Calculated properties

## ErCCl (space group C2/m)
r²SCAN results
remark: 4f moments left out
net magnetization: 0.0 μB/atom

## LaPd3H4 (space group Pm-3m)
r²SCAN results
net magnetization: 0.0 μB/atom

## Hg2SO4 (space group C2/c)
r²SCAN+D4 results
net magnetization: 0.0 μB/atom

## LiBeH3 (space group C2)
r²SCAN results
net magnetization: 0.0 μB/atom

## ordered Zr2.5Ti0.5Te (space group C2)
r²SCAN results
net magnetization: 0.0 μB/atom

## U3Fe3Sb4 (space group I-43d)
GGA-PBEsol results
remark: the magnetic order is undecided
net magnetization: 0.0 μB/atom

## MoRu2Pd2Be3 (space group P4/mmm)
r²SCAN results
net magnetization: 0.0 μB/atom

## MgMoB4 (space group P6/mmm)
r²SCAN results
net magnetization: 0.0 μB/atom

## beta-molybdenum digermanide (space group I4/mmm)
r²SCAN results
net magnetization: 0.0 μB/atom

## In3SiTe2 (space group P-3m1)
r²SCAN results
net magnetization: 0.0 μB/atom

## CuSnTaS5 (space group P21/m)
r²SCAN+rVV10 results
net magnetization: 0.0 μB/atom

## HfOs2P2 (space group P-3m1)
r²SCAN results
net magnetization: 0.0 μB/atom

## Li10AgN3 (space group P-6m2)
r²SCAN+rVV10 results
net magnetization: 0.0 μB/atom

## Ga3B5P6O24(PO4)2 (space group P-4)
r²SCAN results
net magnetization: 0.0 μB/atom

## RhIr3B (space group P3m1)
r²SCAN results
net magnetization: 0.0 μB/atom

## PdBi2 (space group Pa-3)
r²SCAN results
net magnetization: 0.0 μB/atom

## Mg2PdO4 (space group Imma)
r²SCAN results
net magnetization: 0.0 μB/atom

## CaAg2Tl (space group Pmma)
r²SCAN results
net magnetization: 0.0 μB/atom

## TiSiS (space group I4/mmm)
r²SCAN results
remark: the magnetic order is undecided
net magnetization: 0.0 μB/atom

## Sn2ClF3 (space group Cmcm)
r²SCAN+rVV10 results
net magnetization: 0.0 μB/atom

## RuIrSb2 (space group P21/c)
r²SCAN results
net magnetization: 0.0 μB/atom

## ordered Na0.5Li0.5Cl (space group I41/amd)
r²SCAN+rVV10 results
net magnetization: 0.0 μB/atom

## BaSn2Sb2 (space group P-3m1)
r²SCAN+rVV10 results
net magnetization: 0.0 μB/atom

## Sr4Bi2O (space group I4mm)
r²SCAN+rVV10 results
net magnetization: 0.0 μB/atom

## NiAuSb2 (space group P-3m1)
r²SCAN results
net magnetization: 0.0 μB/atom

## Li5Al6H2F2 (space group R-3m)
r²SCAN+rVV10 results
net magnetization: 0.0 μB/atom

## AgScS2 (space group P63mc)
r²SCAN+rVV10 results
net magnetization: 0.0 μB/atom

## BiGaO3 (space group P4mm)
r²SCAN results
net magnetization: 0.0 μB/atom

## ScZr2N3 (space group I4/mmm)
r²SCAN results
net magnetization: 0.0 μB/atom

## lithium peroxide (space group Pnnm)
r²SCAN results
net magnetization: 0.0 μB/atom

## CsRhSb (space group P4/nmm)
optB88-vdW results
net magnetization: 0.0 μB/atom

## GdCo2B6 (space group Immm)
r²SCAN results
net magnetization: 0.0 μB/atom